DFT results

OsAs6O12 (R-3) | r²SCAN+D3(BJ) | magnetic moment per atom: 0.11 Bohr magnetons per atom
Tl2Te5 (C2/c) | rev-vdW-DF2 (remark: doubtful: it includes the strain energy of another functional's geometry) | formation enthalpy: -0.02 eV atom⁻¹
BaScTe2F (P4/mmm) | PET-MAD-S 1.6 (machine-learned potential) | lowest ω_opt(Γ) (< 0 if imaginary): 54.98 cm⁻¹
W4VB6 (Cmmm) | SOGGA11 | formation enthalpy: -0.38 eV atom⁻¹